Computed values

At the B3LYP-D4/C-PCM level, the fourth transition state in the aqueous cleavage of the Si-N bond of Si(OH)3-NH2 (a cluster model of silicon nitride) by OH⁻ (4 further explicit waters, etchant at 1 mol/L, associative path; at this point: Si-N breaks) shows a Si–N(leaving group) distance of 2.304 Å and a magnitude of the imaginary wavenumber of 136 cm⁻¹.
At the B3LYP-D4/C-PCM level, the third intermediate in the aqueous cleavage of the Si-N bond of Si(NH2)2(OH)-N(SiH3)2 (a cluster model of silicon nitride) by acid hydrolysis with H3O⁺ (3 further explicit waters, etchant at 1 mol/L, associative path; at this point: adduct) shows a Si–N(leaving group) distance of 1.797 Å.
According to B3LYP-D4/C-PCM, the fourth intermediate in the aqueous cleavage of the Si-N bond of Si(NH2)2(OH)-NHSiH3 (a cluster model of silicon nitride) by water (helped by H2SO4) (3 further explicit waters, etchant at 1 mol/L, its parts already together, associative path; at this point: adduct) has a Si–N(leaving group) distance of 1.957 Å.
According to B3LYP-D4/C-PCM, the fourth intermediate in the aqueous cleavage of the Si-N bond of Si(NH2)2F-NH2 (a cluster model of silicon nitride) by OH⁻ (3 further explicit waters, etchant at 1 mol/L, associative path; at this point: adduct) has a Si–N(leaving group) distance of 2.145 Å, an interatomic distance between Si and O in the new bond of 1.618 Å and an angle between the newly bound group and the leaving group at the reaction center of 88 deg.